According to ωB97X-D3(BJ), the gas-phase MoF5···BCl3 adduct formed prior to ligand exchange to MoClF4 and BCl2F (spin-1/2 state) has a Mo-F bond length (bond that breaks during the reaction) of 1.81 Å, a Mayer bond order of the reaction's scissile Mo–F bond of 0.95, a B-Cl bond length (bond that breaks during the reaction) of 1.78 Å, a Mayer bond order of the reaction's scissile B–Cl bond of 1.12, a molybdenum–chlorine distance for the bond that the reaction forms of 2.78 Å and a MBO(Mo–Cl) for the bond formed during the reaction of 0.34.
According to ωB97X-D3(BJ), the gas-phase protolysis MoF5 + N2H4 → Mo(NH2NH)F4 + HF has a r(Mo–F) of the reacting bond in the first reactant of 1.81 Å, a BO_Mayer(Mo–F) of the reacting bond in reactant 1 of 0.96, a first reactant's Hirshfeld charge on molybdenum of 1.08 e, a d(H–N) of the reacting bond in the second reactant of 1.02 Å and a Mayer bond index for the H-N bond that reacts in the second reactant of 0.99.